Simulation summary

Compound, Space group, Functional, Result
orthorhombic AlFe4V3, #47, r2SCAN, states at the Fermi level per eV per atom of its element (V 3d) 0.73; states at the Fermi level per eV per atom of its element (Fe 3d) 1.10; states at the Fermi level per eV per atom of its element (Al 3p) 0.19
tetragonal NbCs2I4Br2, #139, r2SCAN+rVV10, mean spins with what they induce (Nb) 1 μB
monoclinic Pd2NiSr8, #12, r2SCAN+rVV10, net magnetic moment 0.03 μB per atom
rhombohedral Ga3Cu3Mg, #148, r2SCAN, plasma frequency 5.51 eV; rms Fermi velocity 9.11 ×10⁵ m/s; resistivity times mean free path 15.8 ×10⁻¹⁶ Ω m²; lowest plasma frequency 5.18 eV; highest plasma frequency 6.11 eV; resistivity times mean free path along best axis 12.7 ×10⁻¹⁶ Ω m²
rhombohedral CeLi3Se3, #148, HSE06, computed band gap 3.47 eV
Cs2PdNp3O12, R-3m, r2SCAN, formation energy -2.49 eV per atom
rhombohedral PuAc3Cs3O8, #166, r2SCAN shifted to the HSE06 gap, onset of direct absorption at 1 per μm 3.50 eV; computed onset above band gap 0.31 eV; onset of direct absorption at 10 per μm 5.80 eV; direct absorption at 589 nm 0.00 per μm; efficiency of an ideal solar cell 0.5 μm thick by direct absorption 0.7 %
triclinic Ga2In2Mg3, #2, r2SCAN, unscreened plasma energy of free electrons 6.81 eV; least unscreened plasma energy over polarisations 5.97 eV; lowest plasmon 12.07 eV; plasmonic quality −ε1/ε2 at 633 nm 1.1; sunlight absorbed by an opaque piece 19 %; daylight through a 10 nm film 12 %
monoclinic HfPu2Sr3As6, #12, r2SCAN+rVV10, "electrons per atom (filled shells, As 4p) 4.1; band centre from the valence band top (filled shells, As 4p) -1.74 eV"
tetragonal Ru2WTa3, #123, r2SCAN, site moments (Ru) 0.19 μB
orthorhombic OsCs2P2, #72, r2SCAN+rVV10, resistivity times mean free path along worst axis 293 ×10⁻¹⁶ Ω m²
rhombohedral Ti2S3, #148, r2SCAN, absorption of a small sphere in water (400 to 700 nm) 17 μm²/μm³; absorption of a small sphere in water (700 to 1350 nm) 11 μm²/μm³
orthorhombic C11H10Cl2N4OZn, #43, r2SCAN+rVV10, mean Bader charge (Zn) 1.19 e; mean Bader charge (C) 0.45 e; mean Bader charge (O) -1.26 e; mean Bader charge (N) -1.34 e; mean Bader charge (H) 0.18 e; mean Bader charge (Cl) -0.69 e
Co2Fe3Nb(PO4)6, R3, r2SCAN+U, hole mass (in the ab plane) 10 m_e; hole mass (along c) 9.8 m_e
triclinic W2FeLi2O8, #2, r2SCAN+U, volume 10.6 Å³ per atom
Mn3W(PO4)6, R3, r2SCAN+U, bulk over shear modulus 1.28; longitudinal sound speed 6.38 km/s; transverse sound speed 3.95 km/s; mean sound speed 4.36 km/s; Debye temperature 563 K; minimum lattice thermal conductivity 1.5 W/(m K)